According to DFT-LDA, the (100) surface of RuAuGe2 (space group Pmn21) (5.5 Å film) (remark: doubtful: it includes the strain energy of another functional's geometry) has a specific surface energy of 1.5 J/m².

At the GGA-PBE level, Ge4Si3C(11-20) surface (space group P3m1) (7.6 Å thick film) shows a specific surface energy of 0.7 J/m².

According to DFT-LDA, InBiAsSb(11-20) surface (space group R3m) (8.2 Å thick film) (remark: doubtful: it includes the strain energy of another functional's geometry) has a specific surface energy of 0.5 J/m².

Experimentally, Pt (Fm-3m) has a mean surface energy of 2.28 J/m² (solid at melting point). According to PW91, hcp platinum(11-20) surface (4.1 Å thick film) (remark: doubtful: it includes the strain energy of another functional's geometry) has a specific surface energy of 2.0 J/m².

At the PET-OMAD-S (machine-learned potential) level, strontium hexaboride(311) surface (space group Pm-3m) (3.8 Å thick film) shows a specific surface energy of 2.1 J/m².

At the optB88-vdW level, ordered Zr0.5Ti0.5Si(010) surface (space group Pmc2_1) (15.5 Å thick film) (remark: doubtful: it includes the strain energy of another functional's geometry) shows a specific surface energy of 2.4 J/m².

At the GGA-PBEsol level, Ge3C(100) surface (space group P-4m2) (9.1 Å thick film) shows a specific surface energy of 0.9 J/m².

According to MACE-MPA-0 (machine-learned potential), pyrite-type nickel disulfide(001) surface (space group Pa-3) (11.0 Å thick film) has a specific surface energy of 0.2 J/m².

Measurements on Ag (Fm-3m) find a mean surface energy of 1.14 J/m². At the SCC-DFTB (tight binding) level, fcc elemental silver(111) surface (7.2 Å thick film) shows a specific surface energy of 1.1 J/m².

At the GGA-PBE level, lithium osmate(11-20) surface (space group R-3c) (7.6 Å thick film) (remark: doubtful: it includes the strain energy of another functional's geometry) shows a specific surface energy of 1.2 J/m².

At the r2SCAN meta-GGA level, NbHfC2(10-10) surface (space group R-3m) (3.7 Å thick film) (remark: doubtful: it includes the strain energy of another functional's geometry) shows a specific surface energy of 3.0 J/m².

According to DFT-LDA, the (11-20) surface of Sc3AlN4 (space group R-3m) (7.8 Å film) (remark: doubtful: it includes the strain energy of another functional's geometry) has a specific surface energy of 3.1 J/m².

According to GGA-PBEsol, ordered HgS0.5Se0.5(010) surface (space group Cm) (4.3 Å thick film) has a specific surface energy of 0.1 J/m².

At the r2SCAN meta-GGA level, AlGaNAs(11-20) surface (space group P3m1) (8.8 Å thick film) shows a specific surface energy of 0.0 J/m².

Experiment gives Si3N4 (phase not stated) a mean surface energy of 1.8 J/m² (clean powder surface). At the SCAN level, β-silicon nitride(0001) surface (space group P6_3/m) (7.3 Å thick film) (remark: doubtful: it includes the strain energy of another functional's geometry) shows a specific surface energy of 3.1 J/m².

According to SevenNet-l3i5 (machine-learned potential), a (010)-oriented surface of nisbite (nickel diantimonide) (15.9 Å thick film) has a specific surface energy of 0.6 J/m².

According to revTPSS, hexagonal caesium cadmium bromide(10-10) surface (19.8 Å thick film) (remark: doubtful: it includes the strain energy of another functional's geometry) has a specific surface energy of 0.1 J/m².

According to GGA-PBEsol, ordered Hf0.5Ti0.5O2(100) surface (space group I-4m2) (7.8 Å thick film) has a specific surface energy of 0.8 J/m².

According to MACE-MPA-0 (machine-learned potential), bismuth oxysulfide(101) surface (space group I4/mmm) (3.6 Å thick film) has a specific surface energy of 0.3 J/m².

According to GGA-PBEsol, hcp iridium(10-10) surface (space group P6_3/mmc) (7.1 Å thick film) has a specific surface energy of 2.7 J/m².

At the GGA-PBE level, TlCu2Se2(100) surface (space group I4/mmm) (5.7 Å thick film) (remark: doubtful: it includes the strain energy of another functional's geometry) shows a specific surface energy of 0.4 J/m².

At the PET-OMAD-S (machine-learned potential) level, Ga2ZrScGe2(010) surface (space group Amm2) (7.7 Å thick film) shows a specific surface energy of 1.3 J/m².

At the GGA-PBE level, ordered Cd0.2Zn0.8Se(100) surface (space group I-4m2) (6.1 Å thick film) (remark: doubtful: it includes the strain energy of another functional's geometry) shows a specific surface energy of 0.4 J/m².

According to revPBE, L12 Cu3Au(111) surface (space group Pm-3m) (8.6 Å thick film) has a specific surface energy of 1.2 J/m².